Simulation summary

Task: estimate the r2SCAN+rVV10 result for a surface Si atom (bonded to 6 Ni, and to Nb of the adsorbate; 1.5 Å below the adsorbate-free surface's top heavy atom) beside reacted NbCl5 (split into Cl3Nb (on Ni and Si), Cl (on Si) and Cl (on Ni and Si)) on bare NiSi (010) substrate (Pnma axes, b < a, c) (surface coverage 0.89 nm⁻²) (remark: the thin slab distorts; the surface is metastable, as it has a lower form; other products may be lower).
Answer: smallest bond length d(Si–Ni) 2.28 Å, largest bond length d(Si–Ni) 2.62 Å and surface–adsorbate Si–Nb bond length 2.49 Å